DFT results

compound; space group; system; theory; remark; result
wurtzite aluminium nitride; P6_3mc; Be_Al-Sc_Al complex, charge +1, spin 1, about C1 symmetry, nucleus: N with 3 Al at 1.89 Å, with the most spin; DFT-HSE06; -; "¹⁴N Fermi contact hyperfine constant 10.7 MHz; dipolar hyperfine coupling T of ¹⁴N (A∥ = A_iso + 2T) 17.7 MHz; quadrupolar coupling constant CQ for nitrogen-14 5.77 MHz; asymmetry of the EFG tensor 0.01; Voronoi atomic spin population ρ 0.766 electrons; l = 0 projected spin population in the atom's PAW sphere 0.017 electrons"
wurtzite gallium mononitride; -; As_N-Fe_Ga complex, charge 0, spin 5/2, about C3v symmetry, nucleus: N with 3 Ga at 1.94 Å and 1 Fe at 1.95 Å, 1.95 Å from the atom with the most spin, mean of 3 alike; r2SCAN on HSE06 geometries; in a test radical the isotropic part was over 25% off the all-electron value; "¹⁴N Fermi contact hyperfine constant 5.54 MHz; dipolar hyperfine coupling T of ¹⁴N (A∥ = A_iso + 2T) 0.95 MHz"
hexagonal boron nitride; -; C_N-V_B complex, at the measured lattice, charge -1, spin 1/2, about C1 symmetry, nucleus: N with 3 B at 1.44 to 1.47 Å, 2.79 Å from the atom with the most spin; PBEsol on HSE06 geometries; a lower, rearranged state exists; "¹⁴N Fermi contact hyperfine constant 0.19 MHz; dipolar hyperfine coupling T of ¹⁴N (A∥ = A_iso + 2T) 1.79 MHz; quadrupolar coupling constant CQ for nitrogen-14 -0.60 MHz; Voronoi atomic spin population ρ 0.033 electrons"
sinoite (disilicon dinitride oxide); -; N_O-N_O complex, charge -1, spin 1/2, about Cs symmetry, nucleus: N with 2 Si at 1.62 Å, part of the defect, 4.02 Å from the atom with the most spin; PBEsol on HSE06 geometries; this charge is never the stable one; "¹⁴N Fermi contact hyperfine constant 8.86 MHz; dipolar hyperfine coupling T of ¹⁴N (A∥ = A_iso + 2T) 3.85 MHz; quadrupolar coupling constant CQ for nitrogen-14 0.46 MHz; Voronoi atomic spin population ρ 0.086 electrons"